According to r2SCAN, YNaSi₂O (space group #166) has a magnetic moment of 0.00 μB/atom.
According to r2SCAN+rVV10, Sb₂OSe₂ (space group #12) has a magnetic moment of 0.00 μB/atom.